- pair of bare W(110) and, as its reference, amorphous SiO₂ with 4.1 OH/nm², initial uptake of tetrakis(dimethylamido)titanium with no inhibitor, at 10 Pa precursor: transition-state theory on optB88-vdW//r²SCAN+rVV10 (no better than guessing on published processes) (remark: r2SCAN+rVV10 missed its lab check on sticking probabilities; first steps on ideal surfaces, not a film's selectivity; one patch of a glass that a learned potential made; the slab has a lower form; this approach missed its lab check on selectivity; uptake on SiO2 may be too high; uptake on W(110) may be too high) log10 of the relative uptake rate on W(110) versus SiO₂ at 150 °C 0.0, log10 of the relative uptake rate on W(110) versus SiO₂ at 250 °C 0.0, log10 of the relative uptake rate on W(110) versus SiO₂ at 350 °C 0.0